Computed values

AcScTeO6 [P312], +2% uniaxial strain along [0001], other dimensions held / HSE06 / mean nearest-neighbour (NN) spacing: 2.018 angstrom / shortest Ac–X distance (X in the first shell): 2.567 angstrom / maximum first-shell bond length around actinium: 2.567 angstrom
Cd2GeSiN4 [I-4, tetragonal] / PBEsol / hole effective mass (harmonic mean over directions): 1.052 m0 / modulus of rigidity (Hill average): 80.30 GPa / polycrystalline Young's modulus (Hill): 208.7 GPa / single-crystal elastic constant C11: 264.2 GPa / single-crystal elastic constant C12: 127.5 GPa
Mg4GeTe3S2 [Cm, monoclinic], using the Mg4GeSe3S2 cell parameters / HSE12s / computed Eg^dir: 0.910 eV
AgAl2O3Cl [Cm] / WC (remark: doubtful: it includes the strain energy of another functional's geometry) / enthalpy of formation: -2.06 eV per atom
LuBiV2O8 [I-4m2, tetragonal] / PBEsol / longitudinal sound velocity vl (polycrystalline): 5.543 km s⁻¹ / transverse elastic wave velocity in the polycrystal: 2.685 km s⁻¹ / elastic-constant Debye temperature TD: 377.6 K
Pb2HfSnO6 [Imm2, orthorhombic] / PBEsol / mean atomic volume: 15.0 Å³/atom
ZnRuGa [Pmmm] / PBEsol (remark: without LO-TO splitting) / maximum zone-center phonon frequency (no LO-TO splitting): 305 cm-1
CaY3Pt4Mg2 [C2, monoclinic] / HSE06 / computed Eg: 0.00 eV
ScAl3Si2O10 [Pnn2, orthorhombic] / PBEsol / enthalpy of formation: -3.06 eV per atom
Mg4Au3Ga [P4/mmm, tetragonal] / HSE06 (remark: without LO-TO splitting) / maximum zone-center phonon frequency (no LO-TO splitting): 263 cm-1
Na2CaSnSTe3 [Cm, monoclinic] / PBEsol / enthalpy of formation: -0.78 eV per atom
NaIrTe2 [P63/mmc], -0.75% biaxial strain in the (0001) plane / PBEsol / mean atomic volume: 25.5 Å³/atom
Li2Ga2Se3Te [C2, monoclinic] / PET-OMat-S (machine-learned potential) (remark: without LO-TO splitting) / maximum zone-center phonon frequency (no LO-TO splitting): 329 cm-1
AgCu2Al [Ama2] / r2SCAN / mean atomic volume: 13.7 Å³/atom
beta-Nb2C [P-31m] / LDA / density of states within about 0.2 eV of the Fermi energy: 0.476 states/eV per atom
WTi2VC4 [Pmm2, orthorhombic] / SevenNet-l3i5 (machine-learned potential) / mean atomic volume: 10.1 Å³/atom